Simulation summary

According to rev-vdW-DF2, Al(CH3CH(CH2)CH3)Cl adsorbed on Al/Cu-terminated θ-CuAl2(101) has a shortest interfacial Al–Cu bond, adsorbate Al to surface Cu of 2.38 Å, a d_min(Al_ads-Al_surf) of 2.78 Å, a shortest interfacial Cl–Al bond, adsorbate Cl to surface Al of 2.78 Å, an internal Al-C bond length of the adsorbate of 1.97 Å, a longest carbon-carbon bond length in the adsorbate of 1.54 Å and an internal Al-Cl bond length of the adsorbate of 2.23 Å.
At the HSE level, interstitial molybdenum (Moᵢ) in 4H-silicon carbide (4H polytype, charge +2, spin 1, about Cs symmetry, nucleus: Si with 4 C at 1.86 to 1.88 Å, 3.97 Å from the atom with the most spin) (remark: the ground state is unsure; the isotropic part lacks core polarization) shows a ²⁹Si isotropic hyperfine coupling constant of 6.34 MHz and an axial component b of the ²⁹Si hyperfine tensor (A∥ = a + 2b) of 0.21 MHz.
At the r²SCAN-D4//ωB97X-D3(BJ) level, the gas-phase dissociative ionization e⁻ + Y(NCO)3 → Y(NCO)2⁺ + NCO + 2 e⁻ (remark: not checked against measurements) shows a thermodynamic energy threshold E_thr at 0 K of 11.46 eV.
At the PBEsol ΔSCF on r²SCAN geometries level, Sc on Ga's site next to Sc on Ga's site in wurtzite GaN (space group P63mc) (charge 0, atom: N with 2 Ga at 1.93 Å and 2 Sc at 2.05 to 2.06 Å, 2.0 Å from the defect) (remark: such values missed their lab check) shows a ΔE_B(N 1s) relative to the perfect crystal of -0.68 eV.
At the PBEsol ΔSCF on r²SCAN geometries level, a Ti atom (bonded to 1 C at 2.08 Å, 4 Al at 2.77 to 2.92 Å and 4 Ti at 2.88 to 2.98 Å; 3.3 Å from the defect's centre; 4.1 Å into the electrode from the electrode's outer plane) at Cl on C's site (0.8 Å into the electrode from the electrode's outer plane) in a stack of m-phase HfO₂(001) contacted on both sides by Ti₃AlC(001) (remark: atoms' shifts narrowly missed their lab check; one small model of the interface; includes a wider rearrangement of the stack; the stack's own moments are left out) shows an E_B(Ti 2p, with defect) − E_B(Ti 2p, same atom without defect) of -0.12 eV, a Ti 2p ΔBE, initial-state part (with defect minus without, same atom) of -0.07 eV and a final-state term of ΔE_B(Ti 2p) relative to the same atom in the defect-free model of -0.05 eV.
According to HSE06-D3(BJ)//r²SCAN+rVV10, the etch reaction PdCl2(s) + C2H6(g) → PdCl(C2H5)(g) + HCl(g) of bulk solid phase of PdCl₂ (space group Pnnm) (remark: only r2SCAN+rVV10 has a lab check's verdict) has an overall energy of reaction per atom etched of 2.94 eV.
At the PBEsol on HSE06 geometries level, an antimony dopant on a nitrogen site (Sb_N) in AlN (aluminum nitride) (spin-3/2 defect with charge +3 in a roughly C_3v configuration) (remark: the ground state is unsure) shows a net unpaired spin on all aluminum atoms combined of 0.53 electrons, a net unpaired spin on all nitrogen atoms combined of 1.28 electrons and a net unpaired spin on all antimony atoms combined of 1.19 electrons.
According to HSE06 on r²SCAN geometries, an O atom (neighbours Ga at 1.86 Å (which has 3 O), Zn at 2.01 Å (4 O), Zn at 2.04 Å (4 O), Zn at 2.06 Å (4 O); H at 2.14 Å; 2.14 Å from the defect) at an O vacancy with one H 3.4 Å away (charge 0; as H on metal; the missing O was bonded to 2 Ga and 1 Zn; the metals nearest to the vacant site are Ga at 1.3 Å, Ga at 2.0 Å, Zn at 2.6 Å, Zn at 3.1 Å and Zn at 3.4 Å) in a-InGaZnO (In:Ga:Zn = 1:1:2) (remark: a learned potential made the glass; this form is never the stable one in HSE06) has a s-projected atomic spin population (PAW sphere) of 0.005 electrons and a p spin population ρ_p inside the atom's PAW sphere of 0.063 electrons.
At the r²SCAN+rVV10 level, an N dangling bond (backed by two Si) near the interface of Si3N4 on GaN(1-100) (3.4 Å into the amorphous Si3N4 from interface 2, total charge 0, reaction: N• + H2 → N-H + H) (remark: one path at one site in one model; the released atom ends up bonded, not free; not checked against measurements) shows a relative energy of the initial state (zero: separated neutral dangling bond and H₂ gas molecule) of 0.33 eV.
According to binary-encounter-Bethe (BEB) theory on G0W0 levels//ωB97X-D3(BJ), gaseous CH (name: methylidyne) (remark: not checked against measurements) has a total electron impact ionisation cross-section at 12 eV of 0.0768 Å², a total electron impact ionisation cross-section at 15 eV of 0.461 Å², a total electron impact ionisation cross-section at 20 eV of 1.03 Å², a total electron impact ionisation cross-section at 30 eV of 1.83 Å², a total electron impact ionisation cross-section at 50 eV of 2.45 Å² and a total electron impact ionisation cross-section at 70 eV of 2.56 Å².
According to r²SCAN ΔSCF on r²SCAN+rVV10 geometries, a surface Hf atom (bonded to 4 O and 2 F, and to Cl of the adsorbate; 3.2 Å below the adsorbate-free surface's top heavy atom) beside intact adsorbed HfCl4 on amorphous HfO₂ with 6.7 F atoms/nm² (surface coverage 0.84 nm⁻²) (remark: its lab check passed, but had no case like this; one small patch, and a learned potential made the glass; the surface is metastable, as it has a lower form; its calibration, in a metal, may not carry over; a bond of the surface opens; less sure for a transition metal in a compound) has a Hf 4f7/2 core-level binding energy (CLBE, from the surface's pre-adsorption vacuum level, aligned to one measured peak) of 22.70 eV.
At the HSE level, a platinum–zinc defect pair (Pt_Si–Zn_Si) in Si (silicon) (ground-state configuration in each charge state) shows an E(0/−) - E_VBM of 0.95 eV, a pressure coefficient of the (0/-1) transition level relative to the valence band maximum of 17 meV/GPa and a pressure coefficient of the energy separation from the (0/-1) level up to the CBM of -34 meV/GPa.